DFT results

At the r2SCAN level, substitutional Cr on the Fe site in monoclinic MnFe2Pt2Ni5 in C2/m (1 in every 6 substituted) shows a density of states within about 0.4 eV of the Fermi level of 0.669 states/eV per atom, a spin polarisation near the Fermi level of -24.00 %, a net spin moment of the cell of 41.57 μB and a largest spin moment on one atom of 3.635 μB.
According to TM, hexagonal Nb2MoN3 in P-6m2 has a density of states within about 0.4 eV of the Fermi level of 0.416 states/eV per atom.
At the PBEsol level, Zn4SSePoTe in I-4 shows a calculated band gap of 0.51 eV.
According to r2SCAN, substitutional Au on the Pt site (site 1 of 4) in triclinic Pt7In3 in P-1 (1 in every 21 substituted) has a lattice constant a of 4.074 Å, a lattice constant b of 5.738 Å, a lattice constant c of 7.573 Å, a mean distance from the doped site to its 12 nearest neighbours of 2.872 Å and a change in volume per atom of 0.499 %.
According to PBEsol, a neutral In antisite on the Ga site (site 1 of 2) in rhombohedral InGaSb2 in R3m (32-atom supercell) has a density of states within about 0.4 eV of the Fermi level of 0.069 states/eV per atom.
According to HSE06, a neutral Sn-on-Ag antisite (12-fold site) in Ag5InSn in P4/mmm (28-atom cell, from the pure elements) (remark: doubtful: it includes the strain energy of another functional's geometry) has a formation energy of 0.57 eV.
At the r2SCAN level, monoclinic La3YLu4O12 in Pm (remark: doubtful: it includes the strain energy of another functional's geometry) shows a formation energy of -3.83 eV/atom.
According to PET-MAD-S 1.6 (machine-learned potential), orthorhombic InPd4BiSb2 in Imm2 has a transverse speed of sound in a polycrystal of 1.389 km/s and an elastic Debye temperature of 169.7 K.